[r2SCAN shifted to the HSE06 gap] Li2CaPuF8 (I-4): refractive index in the long-wavelength limit = 1.52, optical permittivity ε_opt = 2.32, refractive index at a wavelength of 589 nm = 1.53, birefringence Δn at long wavelengths = 0.028, double refraction for 589 nm light = 0.030, Abbe's number = 64
[r2SCAN+rVV10] Sn6TeSe5 (C2/m): N(EF) = 0.002 per eV per atom